{"formula": "Mg3RhAg2", "sg": "P4/mmm", "case": "(101) surface, 9.1 Å film", "xc": "HSE", "WF [eV]": 3.8}
{"formula": "SnSbAs2", "sg": "#160", "xc": "v2-sregTM", "DOS near E_F (about ±0.4 eV) [states/eV per atom]": 0.414}
{"formula": "Bi3In4Sb", "sg": "#107", "xc": "r²SCAN", "remark": "doubtful: it relaxed to a cell whose proportions differ from the given one's by over 8%", "DOS near E_F (about ±0.4 eV) [states/eV per atom]": 0.319, "ΔE_mix vs. P4/nmm InBi and P4/nmm InSb [meV per atom]": 1.168}
{"formula": "Rh3NiB2", "sg": "C2/m", "case": "(100) surface, 10.9 Å film", "xc": "r²SCAN", "calculated band-gap energy [eV]": 0.0}
{"formula": "Ag3Cu4", "sg": "R3", "case": "Li substituting for Cu (site 1 of 2), 6.25% Li", "xc": "GGA-PBEsol", "DOS near E_F (about ±0.4 eV) [states/eV per atom]": 0.286}
{"formula": "In2ZnAu7Sb2", "sg": "#69", "case": "Ni_Au (6-fold site), 1/14 substitution", "xc": "GGA-PBEsol", "remark": "doubtful: it relaxed to a cell whose proportions differ from the given one's by over 8%", "DOS near E_F (about ±0.4 eV) [states/eV per atom]": 0.361}
{"formula": "SnS2", "sg": "C2/m", "case": "Te substituting for S, 1 in 24", "xc": "DFT-LDA", "remark": "doubtful: it includes the strain energy of another functional's geometry", "ΔE_sub [eV]": 0.6}
{"formula": "Sn2Pd4Ca3", "sg": "#12", "xc": "r²SCAN+SOC", "remark": "doubtful: it includes the strain energy of another functional's geometry", "ΔH_f [eV atom⁻¹]": -0.8}
{"formula": "Al3Ti10Sb3", "sg": "#189", "case": "Sb_Al×, 32-site supercell", "xc": "r²SCAN", "mean outward NN displacement Δr around the defect [angstrom]": 0.055, "largest displacement magnitude among host-lattice atoms [angstrom]": 0.128}
{"formula": "IrB3", "sg": "#194", "case": "C_B (6-fold site), 1/54 substitution", "xc": "r²SCAN+D3(BJ)", "DOS near E_F (about ±0.4 eV) [states/eV per atom]": 0.380}
{"formula": "orthorhombic BeSiN2", "sg": "Pna21", "case": "In substituting for Si, 1 in 8", "xc": "GGA-PBEsol", "remark": "doubtful: the cell isn't fully relaxed", "ΔE_sub [eV]": 6.5}
{"formula": "Ni2Co2Ta7Zr", "sg": "#35", "xc": "r²SCAN", "cell volume per atom [A^3/atom]": 16}
{"formula": "Mo6Ta(11-20) surface", "sg": "#148", "case": "17.6 Å thick", "xc": "WC", "DOS near E_F (about ±0.2 eV) [states/eV per atom]": 0.739}
{"formula": "Rh4YSr2Sb3", "sg": "#115", "case": "Sr_Rh× (site 3 of 3), 30-site supercell", "xc": "r²SCAN+SOC", "remark": "doubtful: the average over energy may be far from the value at the Fermi level itself, and can even change the other way", "DOS near E_F (about ±0.4 eV) [states/eV per atom]": 0.551}
{"formula": "Sn8PdCuLa4", "sg": "#8", "xc": "MACE-MPA-0 (machine-learned potential)", "cell volume per atom [A^3/atom]": 27}
{"formula": "CuLaBaS3(010) surface", "sg": "#11", "case": "6.1 Å thick", "xc": "BEEF-vdW", "remark": "doubtful: the result may have an error that comes from the set-up or the analysis", "EA [eV]": 3.1}